{"compound": "monoclinic HfO2", "system": "complex formed by O-site S and O-site F, lowest formation energy configuration for each q", "method": "HSE06", "remark": "not checked against measurements", "change in formation energy at a hydrostatic volume change of -1.5% (charge -1, Fermi level at the valence band top) [meV]": 264, "change in formation energy at a hydrostatic volume change of +1.5% (charge -1, Fermi level at the valence band top) [meV]": -222, "change in formation energy at -2% biaxial strain in the (001) plane (charge -1, Fermi level at the valence band top) [meV]": 332, "change in formation energy at +2% biaxial strain in the (001) plane (charge -1, Fermi level at the valence band top) [meV]": -341, "change in formation energy at -1% strain under uniaxial stress along [100] (charge -1, Fermi level at the valence band top) [meV]": 141, "change in formation energy at +1% strain under uniaxial stress along [100] (charge -1, Fermi level at the valence band top) [meV]": -135}
{"compound": "clean (110) surface of copper", "system": "Co atom (in C6H5CoO; bonded to 6 C, and to 4 Cu of the surface) of the adsorbed product of the step CoCp(CO)2 → Co(C5H5)(CO)* + CO*, adsorbate coverage of 0.93 per nm²", "method": "RPBE ΔSCF on r2SCAN+rVV10 geometries", "remark": "not checked against measurements; the product may have lower forms; less sure for a transition metal in a compound", "core-level Co 2p3/2 binding-energy shift (relative to Co bonded to 7 C in gaseous CoCp(CO)2, after adding the adsorbate-free surface's work function) [eV]": -3.62}